DFT results

At the PBEsol level, tetragonal Fe$_3$InCd$_2$ [#123] shows a cell volume per atom of 15.5 Å³/atom.